We ran DFT (r2SCAN) on ZnSc<sub>15</sub>N<sub>16</sub> (zinc scandium nitride) [Im-3m] and found that its bulk modulus is 210 GPa. We ran DFT (r2SCAN) on Ga<sub>2</sub>PtGeS<sub>4</sub> [P1] and found that its bulk modulus is 73 GPa. When AgNbN<sub>2</sub> (silver niobium nitride) [R-3m] is calculated with r2SCAN+rVV10, the bulk modulus is 191 GPa. We ran DFT (r2SCAN) on the Li-Sc-Au compound LiSc<sub>2</sub>Au [F-43m] and found that its bulk modulus is 75 GPa. When the Mg-Pd-Sn compound Mg<sub>6</sub>Pd<sub>3</sub>Sn [C2/c] is calculated with DFT (r2SCAN), the bulk modulus is 70 GPa. We ran r2SCAN+rVV10 on Cd3ZnS4 [Pmn21] and found that its bulk modulus is 67 GPa. We ran DFT (r2SCAN) on Ba<sub>3</sub>LaPd<sub>3</sub>Si<sub>20</sub> (barium lanthanum palladium silicide) [Pm-3n] and found that its bulk modulus is 90 GPa. When Cs<sub>3</sub>NaHf<sub>2</sub>O<sub>6</sub> (cesium sodium hafnium oxide) [Ima2] is calculated with DFT (r2SCAN), the bulk modulus is 37 GPa. We ran DFT (r2SCAN) on Sr<sub>7</sub>Ga<sub>4</sub>Al<sub>6</sub>Ge<sub>36</sub> (strontium gallium aluminum germanide) [P23] and found that its bulk modulus is 62 GPa. When Ti<sub>3</sub>Mg<sub>6</sub>O<sub>5</sub>N<sub>4</sub> [P-3m1] is calculated with DFT (r2SCAN), the bulk modulus is 201 GPa. We ran r2SCAN+rVV10 on RbKTe<sub>2</sub> (rubidium potassium telluride) [Pbam] and found that its bulk modulus is 17 GPa. When LuLa<sub>3</sub>SrSi<sub>3</sub>O<sub>13</sub> [P2<sub>1</sub>] is calculated with DFT (r2SCAN), the bulk modulus is 129 GPa.